{"formula": "Sn", "sg": "Pa3̄", "xc": "PBEsol", "lattice constant a [Å]": 5.993, "density [g/cm³]": 7.325, "mean distance to the nearest neighbour [Å]": 3.095, "shortest distance between two atoms [Å]": 3.095, "measured": "Sn (white tin, I41/amd): density = 7.3 g/cm³ (293 K)"}
{"formula": "Sc₆ZrS₈", "sg": "Fm3̄m", "case": "Cl dopant on a S site (ClS) (6-fold site), 1 in 32", "xc": "r2SCAN", "lattice constant a [Å]": 10.39, "mean distance from the doped site to its 6 nearest neighbours [Å]": 2.761, "change in volume per atom [%]": 0.416}
{"formula": "MgCdTe₂", "sg": "Pmc2₁", "xc": "r2SCAN", "lattice constant a [Å]": 4.608, "lattice constant b [Å]": 7.959, "lattice constant c [Å]": 7.531}
{"formula": "stannite Cu₂ZnSnS₄", "xc": "r2SCAN", "lattice constant a [Å]": 5.403, "lattice constant c [Å]": 10.85, "measured": "a = 5.427, c = 10.848 Å (kesterite, powder, X-ray diffraction)"}
{"formula": "In₄AlN₅", "sg": "R3m", "xc": "r2SCAN", "lattice constant a [Å]": 3.445, "lattice constant c [Å]": 42.54}
{"formula": "NbMoRuC", "sg": "P-6m2", "case": "Zr substituting for Nb, 1 in 8", "xc": "r2SCAN", "lattice constant a [Å]": 3.033, "lattice constant c [Å]": 13.46, "mean distance from the doped site to its 3 nearest neighbours [Å]": 2.269, "change in volume per atom [%]": 0.720}
{"formula": "Pd6NiAg", "sg": "P4/mmm", "xc": "PBEsol", "lattice constant a [Å]": 3.858, "lattice constant c [Å]": 7.703}
{"formula": "HfV₃In₂C₂", "sg": "P3m1", "case": "Mo dopant on a vanadium site (Mo_{V}) (site 3 of 3), 1 in 12", "xc": "r2SCAN", "lattice constant a [Å]": 3.100, "lattice constant c [Å]": 13.85, "mean distance from the doped site to its 3 nearest neighbours [Å]": 2.121, "change in volume per atom [%]": 0.706}
{"formula": "VRu2Zn", "sg": "P4/mmm", "xc": "r2SCAN", "lattice constant a [Å]": 2.991, "lattice constant c [Å]": 5.949}
{"formula": "SrAg₂Zn", "sg": "R3̄m", "xc": "r2SCAN", "lattice constant a [Å]": 4.565, "lattice constant c [Å]": 16.12, "density [g/cm³]": 6.312, "mean distance to the nearest neighbour [Å]": 2.824, "shortest distance between two atoms [Å]": 2.690}
{"formula": "HfSe₃", "sg": "P2₁/m", "case": "Ni dopant on a Se site (NiSe) (site 1 of 3), 1 in 24", "xc": "r2SCAN+rVV10", "lattice constant a [Å]": 5.375, "lattice constant b [Å]": 3.733, "lattice constant c [Å]": 9.460, "mean distance from the doped site to its nearest neighbour [Å]": 2.345, "change in volume per atom [%]": -0.364}
{"formula": "SbTe₅", "sg": "P2/m", "case": "Sn dopant on a Sb site (SnSb), 1 in 4", "xc": "r2SCAN", "lattice constant a [Å]": 5.757, "lattice constant b [Å]": 4.273, "lattice constant c [Å]": 8.168, "mean distance from the doped site to its 6 nearest neighbours [Å]": 3.106, "change in volume per atom [%]": -0.308}